Simulation summary

## orthorhombic C1 Ge1 Si4 (space group Imm2, orthorhombic), +2% uniaxial strain along [001], other dimensions held
GFN1-xTB (tight binding) results
DOS near E_F (about ±0.2 eV): 0.043 states/eV per atom
strain energy: 3.589 meV/atom
uniaxial stress (tension positive): 2.990 GPa

## orthorhombic Au2 P1 Pb1 Sb1 (space group Amm2, orthorhombic)
SevenNet-0 (machine-learned potential) results
enthalpy of formation: 0.0 eV per atom

## monoclinic Ag2 Cu3 In1 Sn2 (space group Pm, monoclinic)
r2SCAN+D3(BJ) results
theoretical band-gap energy: 0.0 eV

## La2ScGaO6 (space group P21/c), on the lattice of La2ScInO6
r2SCANh results
theoretical smallest direct gap: 5.708 eV

## trigonal As1 Ga3 N2 (space group P3m1, trigonal), on the lattice of Ga3N2P
DFT-PBEsol results
mean NN distance: 2.002 Å
⟨d⟩ from the As site to its 4 NNs: 2.318 Å

## orthorhombic As1 B2 N1 (space group Imm2, orthorhombic)
DFT (LDA) results
theoretical band-gap energy: 0.0 eV

## W2SeTe3 (space group P3m1), -4.5% uniaxial strain along [1-100]
HSE06@PBE results
theoretical smallest direct gap: 1.500 eV

## PbSnS2 (space group R-3m)
DFT (LDA) results
lowest zone-centre optic mode frequency (negative when imaginary): 53.46 1/cm